{"formula": "reaction MoCp(CO)2(NO)* → MoCp(CO)2* + NO* on Mo(111)", "xc": "optB88-vdW//rev-vdW-DF2", "remark": "the same calculation in rev-vdW-DF2 missed its lab check; an adsorbate's ring lies on the surface, and has nearly left its metal; it probably has a faster way to split", "activation energy (Ea) relative to the adsorbed reactant state [eV]": 0.06}
{"formula": "BH2N(C(CH3)(NCH3))(CH3)* → BHN(C(CH3)(NCH3))(CH3)* + H* on the Ru(10-11) surface", "xc": "RPBE//rev-vdW-DF2", "remark": "a lower, chelated state may have been missed", "activation energy (Ea) relative to the adsorbed reactant state [eV]": 0.17}
{"formula": "OH* dissociation into H* and O* on the Si-terminated HfSi (210) slab, axes labelled so that b < c < a", "xc": "r²SCAN+rVV10//rev-vdW-DF2", "remark": "the same calculation in rev-vdW-DF2 missed its lab check", "activation energy (Ea) relative to the adsorbed reactant state [eV]": 1.20}
{"formula": "dissociation of adsorbed SiH2Cl2 into SiHCl2* and H* on Si-terminated WSi2(112) (tetragonal phase) bearing 9.6 CO per nm²", "case": "1.24 nm² cell", "xc": "rev-vdW-DF2", "remark": "this method missed its lab check on clean surfaces' barriers; the surface itself rearranges; the layer rearranges into a lower form than its reference; the layer has a lower arrangement that the search missed; counts from the reactant's rearranged layer; the top may be too high, as its layer is in a higher form than the reactant's; the search may have missed a lower arrangement of the layer; may include a further rebuilding of the surface; the layer is metastable; only an estimate, as no saddle converged", "activation energy (Ea) relative to the adsorbed reactant state [eV]": 1.59}
{"formula": "the reaction HCOOH* → CHOH* + O* on Rh(111) precovered with 1.9 (Cp) per nm²", "case": "1.57 nm² cell", "xc": "optB88-vdW//rev-vdW-DF2", "remark": "the same calculation in rev-vdW-DF2 missed its lab check on clean surfaces' barriers; an adsorbed state may be short-lived", "activation energy (Ea) relative to the adsorbed reactant state [eV]": 0.90}
{"formula": "step H2O2* → OOH* + H* on hfac-precovered Ir(111) (1.9 hfac/nm²)", "case": "1.61 nm² cell, hfac: hexafluoroacetylacetonate", "xc": "rev-vdW-DF2", "remark": "this method missed its lab check on clean surfaces' barriers; an adsorbed state may be short-lived; the barrier may be far too high, as the path may not begin at the reactant's lowest pose; only an estimate, as no saddle converged; a reactant or product has no intact minimum; further bonds break past the saddle", "activation energy (Ea) relative to the adsorbed reactant state [eV]": 0.66}
{"formula": "the reaction SiCl4* → SiCl3* + Cl* on Si-terminated C54-TiSi2(111) precovered with 8.8 CH3 per nm²", "case": "1.36 nm² cell", "xc": "RPBE//rev-vdW-DF2", "remark": "the surface itself rearranges; may include a further rebuilding of the surface; the barrier may be too low, as DFT didn't follow the whole path; the reactant is unbound in this method, so this means little", "activation energy (Ea) relative to the adsorbed reactant state [eV]": 2.14}
{"formula": "reaction N2* → 2 N* on Si-terminated NbSi2(10-12) precovered with 5.9 N per nm²", "case": "1.53 nm² cell", "xc": "rev-vdW-DF2", "remark": "this method missed its lab check on clean surfaces' barriers; the surface itself rearranges; the layer rearranges into a lower form than its reference; counts from the reactant's rearranged layer", "activation energy (Ea) relative to the adsorbed reactant state [eV]": 0.79, "reverse activation barrier from the separately adsorbed products [eV]": 1.95}
{"formula": "reaction Ni(iPr-amd)2* → Ni(iPr-amd)* + iPr-amd* on Al/Ni-terminated NiAl(110) precovered with 3.0 C2H5 per nm²", "case": "1.64 nm² cell, iPr-amd: N,N'-diisopropylacetamidinate", "xc": "rev-vdW-DF2", "remark": "this method missed its lab check on clean surfaces' barriers; the surface itself rearranges; DFT didn't follow the whole path", "activation energy (Ea) relative to the adsorbed reactant state [eV]": 0.42}
{"formula": "reaction H2* → 2 H* on Al-terminated RuAl(100) precovered with 20.5 H per nm²", "case": "1.07 nm² cell", "xc": "r²SCAN+rVV10//rev-vdW-DF2", "remark": "the same calculation in rev-vdW-DF2 missed its lab check on clean surfaces' barriers", "activation energy (Ea) relative to the adsorbed reactant state [eV]": 1.63, "reverse activation barrier from the separately adsorbed products [eV]": 1.12, "TS energy vs. gas-phase reactant [eV]": 1.18, "transition-state destabilization relative to the clean surface, both energies referenced to the gas (positive = less stable) [eV]": 0.38}
{"formula": "reaction SiH2Cl2* → SiHCl2* + H* on Si-terminated Mo3Si(110) precovered with 3.7 N(CH3)2 per nm²", "case": "1.35 nm² cell", "xc": "RPBE//rev-vdW-DF2", "remark": "the layer rearranges into a higher form than its reference, and a lower one may exist; the search may have missed a lower arrangement of the layer; the top lies below the separated reactants or products", "activation energy (Ea) relative to the adsorbed reactant state [eV]": 0.44, "reverse activation barrier from the separately adsorbed products [eV]": -0.13, "TS energy vs. gas-phase reactant [eV]": 0.20, "transition-state destabilization relative to the clean surface, both energies referenced to the gas (positive = less stable) [eV]": 0.82}
{"formula": "cleavage of SiH2Cl2* into SiH2Cl* and Cl* on CsCl-structured RuSi(110) with Ru/Si termination and 7.2 preadsorbed Cl per nm²", "case": "0.97 nm² cell", "xc": "rev-vdW-DF2", "remark": "this method missed its lab check on clean surfaces' barriers; the layer rearranges into a higher form than its reference, and a lower one may exist; the saddle has no imaginary mode on a rigid slab; the surface itself rearranges; the saddle is mainly another motion than the bond's breaking", "activation energy (Ea) relative to the adsorbed reactant state [eV]": 0.77}
{"formula": "H elimination from adsorbed cyclo[C(CH3)N(CH3)SiHN(CH3)] to cyclo[C(CH3)N(CH3)SiN(CH3)]* and H* on the NiSi(010) surface terminated by both Ni and Si (axes b < a < c)", "xc": "rev-vdW-DF2", "remark": "this method missed its lab check", "activation energy (Ea) relative to the adsorbed reactant state [eV]": 0.83}
{"formula": "the reaction PFO* → PO* + F* on Co(0001)", "xc": "optB88-vdW//rev-vdW-DF2", "remark": "the same calculation in rev-vdW-DF2 missed its lab check", "activation energy (Ea) relative to the adsorbed reactant state [eV]": 0.74}
{"formula": "the reaction Co(Me-amd)2* → Co(Me-amd)* + Me-amd* on Si-terminated CoSi2(111) precovered with 6.1 Co per nm²", "case": "1.49 nm² cell, Me-amd: N,N'-dimethylacetamidinate", "xc": "r²SCAN+rVV10//rev-vdW-DF2", "remark": "the same calculation in rev-vdW-DF2 missed its lab check on clean surfaces' barriers; may include the slab's own magnetism; the barrier may be too high, as the path starts above the reactants' lowest state; DFT didn't follow the whole path; may be bound too weakly, as this method favours another spin", "activation energy (Ea) relative to the adsorbed reactant state [eV]": 0.38}
{"formula": "the reaction TaF5* → TaF4* + F* on Si-terminated TaSi2(10-12) precovered with 11.8 Si per nm²", "case": "1.53 nm² cell", "xc": "rev-vdW-DF2", "remark": "this method missed its lab check on clean surfaces' barriers", "activation energy (Ea) relative to the adsorbed reactant state [eV]": 0.19, "TS energy vs. gas-phase reactant [eV]": -0.63, "transition-state destabilization relative to the clean surface, both energies referenced to the gas (positive = less stable) [eV]": -0.31}
{"formula": "C2H4* dissociation to CH2CH* + H* on the HfN(100) surface exposing both Hf and N", "xc": "RPBE//rev-vdW-DF2", "activation energy (Ea) relative to the adsorbed reactant state [eV]": 1.15, "TS energy vs. gas-phase reactant [eV]": 0.62}
{"formula": "adsorbed CH2CCHC(CH2)O → adsorbed CH2CCHCCH2 + adsorbed O on η2-CuAl(001) with Al/Cu termination, lattice axes labelled so that b < c < a", "xc": "optB88-vdW//rev-vdW-DF2", "remark": "the same calculation in rev-vdW-DF2 missed its lab check; a much lower path may exist", "activation energy (Ea) relative to the adsorbed reactant state [eV]": 1.41}
{"formula": "reaction Mo((CH3)3CN)2* → Mo((CH3)3CN)* + (CH3)3CN* on Mo/N-terminated β-Mo2N(001)", "xc": "r²SCAN+rVV10//rev-vdW-DF2", "remark": "the same calculation in rev-vdW-DF2 missed its lab check; the program warned about an electronic state", "activation energy (Ea) relative to the adsorbed reactant state [eV]": 1.86}